Simulation summary

We ran HSE06@PBE on LiKH2Te2 (Pm) (+0.8% uniaxial deformation along [001]) and found that its calculated minimum direct energy gap is 3.120 eV.
When a sheet of WMoTe4 is calculated with DFT (PBE), the conduction band minimum below the vacuum level is 3.71 eV.